1. α-cristobalite SiO2(101) with 4.9 single silanols per nm², reaction O-Sn(iPr)(NMe2)2* + H2O → O-Sn(iPr)(NMe2)(OH)* + HNMe2 (co-reactant's ligand exchange; following O-H* + Sn(iPr)(NMe2)3 → O-Sn(iPr)(NMe2)2* + HNMe2; the grafted Sn is bonded to one O of the surface), 1.63 nm² cell: r²SCAN+rVV10 lower bound on the transition state's imaginary frequency 340 cm-1
2. (2×1) Si₀.₅Ge₀.₅(100) with one hydrogen atom chemisorbed on each atom of the surface dimers, etch step (*Ge)(*Si)GeF2 + HF(g) + H2O(g) → (*Si)GeF3 + *GeH + H2O(g) (HF breaking the Ge-Ge back bond, with H2O as the proton's relay; once the site has reacted with 1 HF), at the Ge that starts bonded to F at 1.75, F at 1.77, Si at 2.39 and Ge at 2.42 Å, whose 2.42 Å bond breaks, 1.22 nm² cell: r²SCAN+rVV10 (remark: one random arrangement of the alloy) lower bound on the transition state's imaginary frequency 337 cm-1
3. bare β-Si3N4(0001), reaction ZrCp(NMe2)3 → Zr(C5H5)(NMe2)2* + NMe2* (dissociative adsorption), 1.50 nm² cell: r²SCAN+rVV10 (remark: so low a frequency is only rough) lower bound on the transition state's imaginary frequency 89 cm-1
4. anatase TiO₂(101), bare, reaction SiH(NMe2)3 → SiH(NMe2)2* + NMe2* (dissociative adsorption), 1.16 nm² cell: r²SCAN+rVV10 (remark: so low a frequency is only rough) lower bound on the transition state's imaginary frequency 184 cm-1
5. hydroxylated α-Al₂O₃(0001) with 15.3 bridging OH per nm², reaction O-H* + Sn(tBu)(NMe2)3 → O-Sn(tBu)(NMe2)2* + HNMe2 (first ligand exchange), 1.37 nm² cell: r²SCAN+rVV10 (remark: so low a frequency is only rough) lower bound on the transition state's imaginary frequency 140 cm-1